| crystal | space group | system | method | remark | result |
|---|---|---|---|---|---|
| Nb6Cr7 | R-3m | (10-11) surface, 4.2 Å film | HSE06 | doubtful: it includes the strain energy of another functional's geometry | surface energy γ 2.9 J/m2 |
| Pt2Cu | - | thin film exposing the (001) face, ~11 Å thick, outermost Pt replaced by Ni | LDA | - | vacuum work function 5.1 eV |
| Ca2Zn3In | Cm | - | GGA-PBEsol | - | average DOS within approximately ±0.4 eV of the Fermi level 0.483 states/eV per atom |
| CaCo3Ga2 | P6/mmm | Sr substituting for Ca, 1 in 6 | GGA-PBEsol | - | average DOS within approximately ±0.4 eV of the Fermi level 1.108 states/eV per atom; spin polarization near the Fermi level -53.62 %; total magnetic moment per cell 13.06 μB; maximum local spin moment 0.821 μB |
| YLuInSc3Pd6 | Imm2 | - | HSE06 | - | theoretical band gap Eg 0.0 eV |
| Cu2HfSe3(110) surface | C2/m | film thickness 11.2 Å | r²SCAN | - | ionization potential (IP) 5.5 eV |
| alpha-Zn3P2 | P4_2/nmc | Se atom occupying a Zn lattice site (site 3 of 3), 1-in-24 replacement | r²SCAN | - | substitutional energy 1.5 eV |
| bcc Ta | - | Mg substitutional, 1-in-32 replacement | MACE-MPA-0 (machine-learned potential) | - | substitutional energy 1.1 eV |